HSE06 gives Sn1 V2 in No. 139 a density of electronic states g(E) within roughly 0.2 eV on either side of the Fermi level of 0.372 states/eV per atom and an avg. Fermi velocity vF of 5.405 10⁵ m/s.
PBEsol gives Hf4 N3 in No. 12 ((001) biaxial strain, ε = -1%) a density of electronic states g(E) within roughly 0.2 eV on either side of the Fermi level of 0.331 states/eV per atom, a total energy per atom referenced to zero strain of 3.515 meV/atom and a mean in-plane stress (negative in compression) of -4.400 GPa.
r2SCAN+rVV10 gives Ag5 Ta1 Zn4 in No. 123 a density of electronic states g(E) within roughly 0.2 eV on either side of the Fermi level of 0.352 states/eV per atom.
r2SCAN predicts that As2 Cd2 Pb1 Sb2 Sn1 in No. 1 has a density of electronic states g(E) within roughly 0.2 eV on either side of the Fermi level of 0.033 states/eV per atom.
BEEF-vdW gives Cu2 Ti1 Zn1 in No. 123 (remark: doubtful: it relaxed to a cell whose proportions differ from the given one's by over 8%) a density of electronic states g(E) within roughly 0.2 eV on either side of the Fermi level of 0.861 states/eV per atom and an avg. Fermi velocity vF of 4.034 10⁵ m/s.
PBEsol gives FeS (iron(II) sulfide) in No. 194 a density of electronic states g(E) within roughly 0.2 eV on either side of the Fermi level of 1.051 states/eV per atom.
v2-sregTM gives Al1 Co2 Cu2 Pb1 Ti2 in No. 115 (cell parameters taken from Ti2Co2Cu2GaAl) a density of electronic states g(E) within roughly 0.2 eV on either side of the Fermi level of 0.576 states/eV per atom.
revTPSS gives Mo3 Ta4 in No. 139 a density of electronic states g(E) within roughly 0.2 eV on either side of the Fermi level of 0.821 states/eV per atom.
PBEsol gives NiAgGa4 in P4/mmm (-2% uniaxial strain along [001]) a density of electronic states g(E) within roughly 0.2 eV on either side of the Fermi level of 0.337 states/eV per atom and an applied uniaxial stress (σ > 0 for tension) of -0.956 GPa.
vdW-DF-cx gives Ag2 Cu1 Se4 Si1 in No. 121 a density of electronic states g(E) within roughly 0.2 eV on either side of the Fermi level of 0.609 states/eV per atom.
vdW-DF-cx gives Ca1 Co1 Ir1 La1 in No. 38 a density of electronic states g(E) within roughly 0.2 eV on either side of the Fermi level of 0.853 states/eV per atom, an avg. Fermi velocity vF of 2.156 10⁵ m/s, a spin polarization near EF of -40.38 % and a largest atomic spin magnetic moment of 0.640 μ_B.
PBEsol predicts that In3 S4 in No. 65 has a density of electronic states g(E) within roughly 0.2 eV on either side of the Fermi level of 0.135 states/eV per atom.
PBEsol gives Ir1 Ti5 in No. 123 a density of electronic states g(E) within roughly 0.2 eV on either side of the Fermi level of 1.267 states/eV per atom.
SOGGA gives a sheet of GeSeTe a density of electronic states g(E) within roughly 0.2 eV on either side of the Fermi level of 0.581 states/eV per atom.
PBEsol predicts that MgMnRu4Ga2 in P4/mmm (at 5 GPa) has a density of electronic states g(E) within roughly 0.2 eV on either side of the Fermi level of 0.809 states/eV per atom, a spin polarization near EF of 7.92 %, a largest atomic spin magnetic moment of 2.430 μ_B, a magneto-crystalline anisotropy energy per atom (positive values indicate an easy axis) of 0.015 meV/atom, a volumetric magnetocrystalline anisotropy Kmc (positive for easy axis, negative for easy plane) of 0.186 MJ/m³ and an element-resolved orbital moment for the most magnetic element of 0.029 μ_B.
HSE12s gives Co3 Ru1 in No. 187 a density of electronic states g(E) within roughly 0.2 eV on either side of the Fermi level of 0.508 states/eV per atom, a spin polarization near EF of -55.30 % and a largest atomic spin magnetic moment of 2.306 μ_B.